Computed values

## Mg5ZnSc3As6 [R3]
HSE06 results
remark: doubtful: it includes the strain energy of another functional's geometry
enthalpy of mixing ΔH_mix from the P-3m1 end members Mg2ScAs2 and Zn2ScAs2: -1.262 meV/atom